Formula  Symmetry  Method  Result
orthorhombic Ba3Pt3Ga8  Immm  DFT (r2SCAN)  unscreened plasma frequency 3.31 eV; rms band velocity at the Fermi level 6.25 ×10⁵ m/s; ρ_0λ product 29.5 ×10⁻¹⁶ Ω m²; min. plasma freq. 2.89 eV; maximum Drude plasma frequency 3.63 eV; ρλ product along the best axis 23.8 ×10⁻¹⁶ Ω m²
Ni2IBr3  P-3m1  r2SCAN+U+rVV10  energy separation to the next valence band of the same spin 0.00 eV
Cs2BiInBr6  P21/c  r2SCAN+rVV10 shifted to the HSE06 gap  a-axis refractive index at 589 nm 2.57; refractive index along the b axis at 589 nm 2.70; refractive index n for 589 nm light polarised normal to (001) 2.88
Sr3Cu3Zn  Cmcm  DFT (r2SCAN)  unscreened plasma frequency 2.67 eV; rms band velocity at the Fermi level 4.05 ×10⁵ m/s; ρ_0λ product 30.7 ×10⁻¹⁶ Ω m²; min. plasma freq. 1.77 eV; maximum Drude plasma frequency 3.38 eV; ρλ product along the best axis 21.0 ×10⁻¹⁶ Ω m²
RbCd3V3O11  P21/c  DFT (r2SCAN)  calculated E_gap 3.4 eV
Pd2As2O7  C2/m  DFT (r2SCAN)  calculated direct-gap volume deformation potential a_V -1.38 eV; bulk modulus B 35.5 GPa
monoclinic Ca2Cu2Sn  C2/c  DFT (r2SCAN)  unscreened plasma frequency 2.31 eV; rms band velocity at the Fermi level 4.26 ×10⁵ m/s; ρ_0λ product 43.9 ×10⁻¹⁶ Ω m²; min. plasma freq. 1.71 eV; maximum Drude plasma frequency 2.76 eV; ρλ product along the best axis 33.6 ×10⁻¹⁶ Ω m²
monoclinic Nd(SO4)Cl  P21/c  DFT (r2SCAN)  electron effective mass along the b axis 1.3 m_e; electron effective mass along a direction 17° from [101] 1.5 m_e; electron effective mass along a direction 2° from [10−1] 1.8 m_e
orthorhombic SrAgAu2Ge  Imm2  DFT (r2SCAN)  ratio of absorption cross-section to particle volume for a small sphere suspended in water at wavelengths of 400 to 700 nm 23 μm²/μm³; ratio of absorption cross-section to particle volume for a small sphere suspended in water at wavelengths of 700 to 1350 nm 7.4 μm²/μm³
orthorhombic RbLuHgS3  Cmcm  r2SCAN+rVV10  formation energy per atom -1.5 eV per atom
Ti5Mo4In  P4/mmm  DFT (r2SCAN)  ρλ along the worst axis 26.8 ×10⁻¹⁶ Ω m²
trigonal NaTlTiF6  P312  DFT (r2SCAN)  average electron effective mass 30.00 m_e